Calculated properties

At the rev-vdW-DF2//r2SCAN+rVV10 level, SiPh(OMe)3 adsorbed on hydroxylated α-Al2O3(0001), with 15.3 bridging OH per nm² (molecular adsorbate, areal density 0.73 nm⁻²) (remark: not checked against measurements) shows a binding energy to the surface (negative if bound) of -1.01 eV.
According to PBEsol ΔSCF on r2SCAN+rVV10 geometries, a C atom (in C2H5S; bonded to 3 H and C) of the adsorbed product of the step EtSH → SEt* + H* (EtSH dissociates at a bond to H) on uncovered (110) face of tungsten (at a coverage of 0.88/nm²) (remark: not checked against measurements; the product may have lower forms) has a core-level C 1s binding-energy shift (relative to C bonded to 3 H and C in gaseous EtSH, after adding the adsorbate-free surface's work function) of -0.98 eV.